First-principles data

We ran DFT (r2SCAN) on Zr2NiBi (P2_1/m) and found that its Bi 6p PDOS per atom integrated over occupied states is 3.7 and its Bi 6p-band center vs. EF (occupied states) is -3.47 eV. When Sr2OBrCl (C2/m) is calculated with r2SCAN+rVV10, the O 2p PDOS per atom integrated over occupied states is 5.4, the occupied O 2p band center relative to the valence band maximum is -0.34 eV, the Br 4p PDOS per atom integrated over occupied states is 5.7, the occupied Br 4p band center relative to the valence band maximum is -2.33 eV, the Cl 3p PDOS per atom integrated over occupied states is 5.8 and the occupied Cl 3p band center relative to the valence band maximum is -2.68 eV. We ran r2SCAN+rVV10 on C14H12N2O (P-1) and found that its N 2p PDOS per atom integrated over occupied states is 3.6 and its occupied N 2p band center relative to the valence band maximum is -3.55 eV. We ran r2SCAN+rVV10 on (NH4)2MoO4 (C2/m) and found that its N 2p PDOS per atom integrated over occupied states is 4.2, its occupied N 2p band center relative to the valence band maximum is -6.49 eV, its H 1s PDOS per atom integrated over occupied states is 0.4, its occupied H 1s band center relative to the valence band maximum is -6.57 eV, its Mo 4d PDOS per atom integrated over occupied states is 3.5 and its occupied Mo 4d band center relative to the valence band maximum is -2.97 eV. When LaCu2Zn2 (I4/mmm) is calculated with DFT (r2SCAN), the La 5d PDOS per atom integrated over occupied states is 2.6, the La 5d-band center vs. EF (occupied states) is -2.26 eV, the La 4f PDOS per atom integrated over occupied states is 0.2, the La 4f-band center vs. EF (occupied states) is -1.67 eV, the Cu 3d PDOS per atom integrated over occupied states is 9.7 and the Cu 3d-band center vs. EF (occupied states) is -3.26 eV. When Mg2Ir2Ga (P4/mbm) is calculated with DFT (r2SCAN), the Ir 5d PDOS per atom integrated over occupied states is 8.4, the Ir 5d-band center vs. EF (occupied states) is -3.00 eV, the Ga 4s PDOS per atom integrated over occupied states is 1.3, the Ga 4s-band center vs. EF (occupied states) is -7.51 eV, the Ga 4p PDOS per atom integrated over occupied states is 2.6 and the Ga 4p-band center vs. EF (occupied states) is -3.99 eV. We ran r2SCAN+rVV10 on Tl2GeTeO6 (R3) and found that its Ge 4p PDOS per atom integrated over occupied states is 1.0, its occupied Ge 4p band center relative to the valence band maximum is -5.59 eV, its Te 5s PDOS per atom integrated over occupied states is 0.8, its occupied Te 5s band center relative to the valence band maximum is -10.75 eV, its Te 5p PDOS per atom integrated over occupied states is 1.3 and its occupied Te 5p band center relative to the valence band maximum is -6.37 eV. When C16H12F3NO2 (P-1) is calculated with r2SCAN+rVV10, the C 2p PDOS per atom integrated over occupied states is 2.7, the occupied C 2p band center relative to the valence band maximum is -4.94 eV, the H 1s PDOS per atom integrated over occupied states is 0.7, the occupied H 1s band center relative to the valence band maximum is -5.55 eV, the O 2p PDOS per atom integrated over occupied states is 4.3 and the occupied O 2p band center relative to the valence band maximum is -4.24 eV. When antiperovskite Fe3AgN is calculated with DFT (r2SCAN), the Fe 3d PDOS per atom integrated over occupied states is 6.6, the Fe 3d-band center vs. EF (occupied states) is -2.97 eV, the Ag 4d PDOS per atom integrated over occupied states is 9.8, the Ag 4d-band center vs. EF (occupied states) is -5.51 eV, the N 2p PDOS per atom integrated over occupied states is 4.4 and the N 2p-band center vs. EF (occupied states) is -6.55 eV. We ran DFT (r2SCAN) on HfTiNiRh (F-43m) and found that its Rh 4d PDOS per atom integrated over occupied states is 8.3 and its Rh 4d-band center vs. EF (occupied states) is -3.61 eV. We ran DFT (r2SCAN) on TaV2PtN (P4/mmm) and found that its N 2p PDOS per atom integrated over occupied states is 4.1 and its N 2p-band center vs. EF (occupied states) is -6.42 eV. When YNiGe3 (I4mm) is calculated with DFT (r2SCAN), the Ge 4p PDOS per atom integrated over occupied states is 2.8 and the Ge 4p-band center vs. EF (occupied states) is -4.11 eV. We ran DFT (r2SCAN) on AuTeO4 (C2/m) and found that its O 2p PDOS per atom integrated over occupied states is 4.9 and its occupied O 2p band center relative to the valence band maximum is -4.18 eV. When BaInIrO6 (P312) is calculated with DFT (r2SCAN), the Ba 5p PDOS per atom integrated over occupied states is 5.9, the Ba 5p-band center vs. EF (occupied states) is -10.88 eV, the In 5s PDOS per atom integrated over occupied states is 0.5, the In 5s-band center vs. EF (occupied states) is -4.88 eV, the In 5p PDOS per atom integrated over occupied states is 0.6 and the In 5p-band center vs. EF (occupied states) is -3.78 eV. When Pt2AlSn4 (R-3m) is calculated with DFT (r2SCAN), the Pt 5d PDOS per atom integrated over occupied states is 9.0, the Pt 5d-band center vs. EF (occupied states) is -4.21 eV, the Al 3p PDOS per atom integrated over occupied states is 2.1, the Al 3p-band center vs. EF (occupied states) is -4.68 eV, the Sn 5s PDOS per atom integrated over occupied states is 1.4 and the Sn 5s-band center vs. EF (occupied states) is -7.53 eV. When Ba4Au3Si20 (Pm-3n) is calculated with DFT (r2SCAN), the Ba 5p PDOS per atom integrated over occupied states is 6.0, the Ba 5p-band center vs. EF (occupied states) is -14.02 eV, the Au 5d PDOS per atom integrated over occupied states is 9.6, the Au 5d-band center vs. EF (occupied states) is -5.16 eV, the Si 3p PDOS per atom integrated over occupied states is 3.0 and the Si 3p-band center vs. EF (occupied states) is -3.69 eV. We ran DFT (r2SCAN) on Li4GaRhO6 (C2) and found that its Ga 4s PDOS per atom integrated over occupied states is 0.5, its Ga 4s-band center vs. EF (occupied states) is -6.06 eV, its Ga 4p PDOS per atom integrated over occupied states is 0.7, its Ga 4p-band center vs. EF (occupied states) is -4.60 eV, its Rh 4d PDOS per atom integrated over occupied states is 6.7 and its Rh 4d-band center vs. EF (occupied states) is -4.26 eV. When Mg2Pt5Sb (Pbam) is calculated with DFT (r2SCAN), the Pt 5d PDOS per atom integrated over occupied states is 9.2, the Pt 5d-band center vs. EF (occupied states) is -3.73 eV, the Sb 5s PDOS per atom integrated over occupied states is 1.6, the Sb 5s-band center vs. EF (occupied states) is -11.13 eV, the Sb 5p PDOS per atom integrated over occupied states is 3.5 and the Sb 5p-band center vs. EF (occupied states) is -5.47 eV. We ran r2SCAN+rVV10 on C12H16N6O2 (C2/c) and found that its C 2p PDOS per atom integrated over occupied states is 2.5, its occupied C 2p band center relative to the valence band maximum is -5.91 eV, its H 1s PDOS per atom integrated over occupied states is 0.6, its occupied H 1s band center relative to the valence band maximum is -6.18 eV, its O 2p PDOS per atom integrated over occupied states is 4.1 and its occupied O 2p band center relative to the valence band maximum is -5.23 eV. We ran DFT (r2SCAN) on Zn2Ga2Al3 (C2/m) and found that its Zn 3d PDOS per atom integrated over occupied states is 9.9, its Zn 3d-band center vs. EF (occupied states) is -7.98 eV, its Ga 4s PDOS per atom integrated over occupied states is 1.3, its Ga 4s-band center vs. EF (occupied states) is -5.84 eV, its Ga 4p PDOS per atom integrated over occupied states is 2.3 and its Ga 4p-band center vs. EF (occupied states) is -4.39 eV. When AgZn3Ga (Cmcm) is calculated with DFT (r2SCAN), the Ga 4p PDOS per atom integrated over occupied states is 3.1 and the Ga 4p-band center vs. EF (occupied states) is -3.71 eV. We ran DFT (r2SCAN) on Y5Rh4Ge10 (P4/mbm) and found that its Y 4d PDOS per atom integrated over occupied states is 2.1, its Y 4d-band center vs. EF (occupied states) is -2.74 eV, its Rh 4d PDOS per atom integrated over occupied states is 8.4, its Rh 4d-band center vs. EF (occupied states) is -3.03 eV, its Ge 4s PDOS per atom integrated over occupied states is 1.4 and its Ge 4s-band center vs. EF (occupied states) is -8.81 eV. We ran DFT (r2SCAN) on Ba2Pd2Sn (Immm) and found that its Ba 5p PDOS per atom integrated over occupied states is 6.0, its Ba 5p-band center vs. EF (occupied states) is -13.87 eV, its Pd 4d PDOS per atom integrated over occupied states is 9.5, its Pd 4d-band center vs. EF (occupied states) is -2.69 eV, its Sn 5s PDOS per atom integrated over occupied states is 1.6 and its Sn 5s-band center vs. EF (occupied states) is -7.16 eV. When Ca3Rh2Bi4 (C2/m) is calculated with r2SCAN+rVV10, the Rh 4d PDOS per atom integrated over occupied states is 8.6, the Rh 4d-band center vs. EF (occupied states) is -2.27 eV, the Bi 6s PDOS per atom integrated over occupied states is 1.8, the Bi 6s-band center vs. EF (occupied states) is -11.26 eV, the Bi 6p PDOS per atom integrated over occupied states is 3.9 and the Bi 6p-band center vs. EF (occupied states) is -2.93 eV. When trirutile zinc antimonate is calculated with DFT (r2SCAN), the Zn 3d PDOS per atom integrated over occupied states is 9.9, the occupied Zn 3d band center relative to the valence band maximum is -3.72 eV, the Sb 5s PDOS per atom integrated over occupied states is 0.7, the occupied Sb 5s band center relative to the valence band maximum is -8.50 eV, the Sb 5p PDOS per atom integrated over occupied states is 1.1 and the occupied Sb 5p band center relative to the valence band maximum is -4.98 eV. We ran r2SCAN+rVV10 on C14H14O2Se (P-1) and found that its Se 4p PDOS per atom integrated over occupied states is 3.9 and its occupied Se 4p band center relative to the valence band maximum is -2.76 eV. When Zr12InSn3 (P4/mmm) is calculated with DFT (r2SCAN), the Sn 5s PDOS per atom integrated over occupied states is 1.3, the Sn 5s-band center vs. EF (occupied states) is -8.25 eV, the Sn 5p PDOS per atom integrated over occupied states is 3.1 and the Sn 5p-band center vs. EF (occupied states) is -3.08 eV. When C10H16N4O5 (C2/c) is calculated with r2SCAN+rVV10, the N 2p PDOS per atom integrated over occupied states is 3.6 and the occupied N 2p band center relative to the valence band maximum is -6.17 eV. We ran DFT (r2SCAN) on PrRu2Al10 (Cmcm) and found that its Pr 5d PDOS per atom integrated over occupied states is 2.5, its Pr 5d-band center vs. EF (occupied states) is -2.62 eV, its Ru 4d PDOS per atom integrated over occupied states is 7.7, its Ru 4d-band center vs. EF (occupied states) is -2.66 eV, its Al 3p PDOS per atom integrated over occupied states is 2.1 and its Al 3p-band center vs. EF (occupied states) is -3.89 eV. We ran r2SCAN+rVV10 on LiCuI2 (I-42d) and found that its Cu 3d PDOS per atom integrated over occupied states is 9.9, its occupied Cu 3d band center relative to the valence band maximum is -1.15 eV, its I 5p PDOS per atom integrated over occupied states is 5.6 and its occupied I 5p band center relative to the valence band maximum is -3.15 eV. When Zr2GeTe (R3m) is calculated with DFT (r2SCAN), the Zr 4d PDOS per atom integrated over occupied states is 3.1, the Zr 4d-band center vs. EF (occupied states) is -2.65 eV, the Ge 4s PDOS per atom integrated over occupied states is 1.3, the Ge 4s-band center vs. EF (occupied states) is -9.19 eV, the Ge 4p PDOS per atom integrated over occupied states is 3.0 and the Ge 4p-band center vs. EF (occupied states) is -2.93 eV. We ran DFT (r2SCAN) on TbYV2O8 (I-4m2) and found that its Tb 5d PDOS per atom integrated over occupied states is 1.1, its occupied Tb 5d band center relative to the valence band maximum is -2.58 eV, its Y 4d PDOS per atom integrated over occupied states is 1.1, its occupied Y 4d band center relative to the valence band maximum is -2.55 eV, its V 3d PDOS per atom integrated over occupied states is 2.9 and its occupied V 3d band center relative to the valence band maximum is -3.00 eV.